First-principles data

product complex of the gas-phase protolysis Rh(CH2CHCHCH2)Cp + CH3CH2OH → Rh(CH2CHCHCH2)(CH3CH2O) + CpH, spin singlet
functional: ωB97X-D3(BJ)
Rh–C distance (bond broken in the reaction): 2.26 Å
Mayer bond index of the Rh-C bond that the reaction cleaves: 0.95
H–O distance (bond broken in the reaction): 4.82 Å
Mayer bond index of the H-O bond that the reaction cleaves: 0.00
separation of the rhodium and oxygen atoms between which the reaction forms a bond: 1.94 Å
bond order (Mayer) of the Rh–O bond formed on going from reactants to products: 0.65

transition state of the gas-phase protolysis Rh(C2H4)2Cp + CH3SH → Rh(C2H4)2(CH3S) + CpH, reaction path with spin multiplicity 1
functional: ωB97X-D3(BJ)
breaking Rh–C bond length: 2.35 Å
Rh-C Mayer bond order (breaking bond): 0.62
breaking H–S bond length: 1.68 Å
H-S Mayer bond order (breaking bond): 0.43
r_Rh–S (forming bond): 2.34 Å
Rh–S Mayer bond order (forming bond): 0.72

the gas-phase protolysis Rh(CH2CHCH2)(CO)2 + CH3CH2OH → Rh(CH3CH2O)(CO)2 + CH3CHCH2
functional: ωB97X-D3(BJ)
reacting Rh-C bond length in reactant 1: 2.17 Å
Mayer bond order of the first reactant's reacting rhodium–carbon bond: 1.51
Hirshfeld atomic charge on rhodium in reactant 1: 0.16 e
H–O bond length (reacting bond, second reactant): 0.96 Å
H–O Mayer bond order in the second reactant (reacting bond): 0.98